Computed values

Crystal & System & Method & Remark & Quadrupole coupling C_Q of ⁶⁷Zn [MHz] & Field-gradient asymmetry η \\
\hline
amorphous InGaZnO4 with a low mass density of 5.24 g cm⁻³ & Zn atom (bonded to 4 O; to 5 O without the defect; 3.66 Å from the defect) at an O vacancy (charge 0; the missing O was bonded to 1 In, 1 Ga and 1 Zn; nearest metals Ga at 1.5 Å, In at 1.9 Å, Zn at 3.0 Å, Zn at 3.4 Å and Zn at 3.7 Å) & r²SCAN & such values missed their lab check; a learned potential made the glass & -20.6 & 0.70 \\